{"compound": "tetragonal Zn2SeBr2", "space_group": "P-4m2", "method": "a calculation of effective masses (r2SCAN on HSE06+D3's structure, without spin-orbit coupling)", "effective hole mass mh* along the direction of smallest mass [m₀]": 0.66, "energy separation between the highest and second-highest valence bands at the VBM k-point [eV]": 0.00, "closest approach in energy of the next band to the lowest conduction band in the vicinity of the CBM [eV]": 0.86, "minimum splitting between the top two valence bands near the VBM [eV]": 0.00}
{"compound": "monoclinic ordered TeI0.5Br0.5", "space_group": "C2/m", "method": "a calculation of effective masses (r2SCAN on HSE06+D3's structure, without spin-orbit coupling)", "effective hole mass mh* along the direction of smallest mass [m₀]": 0.47, "mh* along the heaviest direction [m₀]": 2.43, "energy separation between the highest and second-highest valence bands at the VBM k-point [eV]": 0.17, "closest approach in energy of the next band to the lowest conduction band in the vicinity of the CBM [eV]": 0.23, "minimum splitting between the top two valence bands near the VBM [eV]": 0.09, "average effective mass of the heavier carrier (r2SCAN) [m₀]": 0.85}
{"compound": "monoclinic In3AsSe2S", "space_group": "Cm", "method": "a calculation of effective masses (r2SCAN on HSE06+D3's structure, without spin-orbit coupling)", "effective hole mass mh* along the direction of smallest mass [m₀]": 0.19, "mh* along the heaviest direction [m₀]": 2.58, "energy separation between the highest and second-highest valence bands at the VBM k-point [eV]": 0.63, "closest approach in energy of the next band to the lowest conduction band in the vicinity of the CBM [eV]": 1.24, "minimum splitting between the top two valence bands near the VBM [eV]": 0.26}
{"compound": "cubic Ba2BiScO6", "space_group": "Fm-3m", "method": "a calculation of effective masses (r2SCAN on HSE06's structure, without spin-orbit coupling)", "effective hole mass mh* along the direction of smallest mass [m₀]": 2.02, "mh* along the heaviest direction [m₀]": 2.02, "energy separation between the highest and second-highest valence bands at the VBM k-point [eV]": 0.00, "closest approach in energy of the next band to the lowest conduction band in the vicinity of the CBM [eV]": 2.95, "minimum splitting between the top two valence bands near the VBM [eV]": 0.00}
{"compound": "hexagonal HfNbHS4", "space_group": "P63/mmc", "method": "r2SCAN+D4", "effective hole mass mh* along the direction of smallest mass [m₀]": 0.31, "energy separation between the highest and second-highest valence bands at the VBM k-point [eV]": 0.00, "average in-plane mh* [m₀]": 0.31}
{"compound": "rhombohedral ordered Mg0.5Hg0.5O", "space_group": "R-3m", "method": "a calculation of effective masses (r2SCAN on HSE06's structure, without spin-orbit coupling)", "effective hole mass mh* along the direction of smallest mass [m₀]": 1.41, "mh* along the heaviest direction [m₀]": 2.83, "energy separation between the highest and second-highest valence bands at the VBM k-point [eV]": 0.00, "closest approach in energy of the next band to the lowest conduction band in the vicinity of the CBM [eV]": 2.78, "minimum splitting between the top two valence bands near the VBM [eV]": 0.00}
{"compound": "rhombohedral InSeBr", "space_group": "R3m", "method": "a calculation of effective masses (r2SCAN on HSE06+D3's structure, without spin-orbit coupling)", "effective hole mass mh* along the direction of smallest mass [m₀]": 0.83, "mh* along the heaviest direction [m₀]": 19.54, "energy separation between the highest and second-highest valence bands at the VBM k-point [eV]": 0.00, "closest approach in energy of the next band to the lowest conduction band in the vicinity of the CBM [eV]": 2.92, "minimum splitting between the top two valence bands near the VBM [eV]": 0.00}
{"compound": "BaSrO2", "space_group": "I41/amd", "method": "a calculation of effective masses (r2SCAN on HSE06's structure, without spin-orbit coupling)", "effective hole mass mh* along the direction of smallest mass [m₀]": 0.69, "mh* along the heaviest direction [m₀]": 23.09, "energy separation between the highest and second-highest valence bands at the VBM k-point [eV]": 0.00, "closest approach in energy of the next band to the lowest conduction band in the vicinity of the CBM [eV]": 0.00, "minimum splitting between the top two valence bands near the VBM [eV]": 0.00, "magnitude of the exchange splitting of the conduction band edge [eV]": 0.00}
{"compound": "hexagonal GaSeBr", "space_group": "P63mc", "method": "a calculation of effective masses (r2SCAN on HSE06+D3's structure, without spin-orbit coupling)", "effective hole mass mh* along the direction of smallest mass [m₀]": 1.64, "mh* along the heaviest direction [m₀]": 3.74, "energy separation between the highest and second-highest valence bands at the VBM k-point [eV]": 0.00, "closest approach in energy of the next band to the lowest conduction band in the vicinity of the CBM [eV]": 0.53, "minimum splitting between the top two valence bands near the VBM [eV]": 0.00}
{"compound": "Li2SiO3", "space_group": "Cmc21", "method": "a calculation of effective masses (r2SCAN on HSE06's structure, without spin-orbit coupling)", "effective hole mass mh* along the direction of smallest mass [m₀]": 2.25, "mh* along the heaviest direction [m₀]": 3.67, "energy separation between the highest and second-highest valence bands at the VBM k-point [eV]": 0.00, "closest approach in energy of the next band to the lowest conduction band in the vicinity of the CBM [eV]": 3.45, "minimum splitting between the top two valence bands near the VBM [eV]": 0.00}
{"compound": "CaIn2O4", "space_group": "Fd-3m", "method": "a calculation of effective masses (r2SCAN on HSE06's structure, without spin-orbit coupling)", "effective hole mass mh* along the direction of smallest mass [m₀]": 3.31, "mh* along the heaviest direction [m₀]": 3.31, "energy separation between the highest and second-highest valence bands at the VBM k-point [eV]": 0.00, "closest approach in energy of the next band to the lowest conduction band in the vicinity of the CBM [eV]": 3.43, "minimum splitting between the top two valence bands near the VBM [eV]": 0.00, "magnitude of the exchange splitting of the conduction band edge [eV]": 0.00}
{"compound": "tetragonal Cu3Ga7S12", "space_group": "P-4", "method": "a calculation of effective masses (r2SCAN on HSE06+D3's structure, without spin-orbit coupling)", "effective hole mass mh* along the direction of smallest mass [m₀]": 0.83, "energy separation between the highest and second-highest valence bands at the VBM k-point [eV]": 0.01, "closest approach in energy of the next band to the lowest conduction band in the vicinity of the CBM [eV]": 0.68, "minimum splitting between the top two valence bands near the VBM [eV]": 0.01, "magnitude of the exchange splitting of the conduction band edge [eV]": 0.00, "splitting between the spin-up and spin-down valence band maxima [eV]": 0.00}